First-principles data

r2SCAN+rVV10 run on Ca4(CN2)N2 (Pnma) finished: magnetization M = 0.00 Bohr magnetons per atom
DFT-r2SCAN run on TcPd (#187) finished: magnetization M = 0.00 Bohr magnetons per atom
r2SCAN+rVV10 run on BiO(AsO₄) (#15) finished: magnetization M = 0.00 Bohr magnetons per atom
r2SCAN+rVV10 run on Ni₇PtGa₁₆S₃₂ (#8) finished: magnetization M = 0.00 Bohr magnetons per atom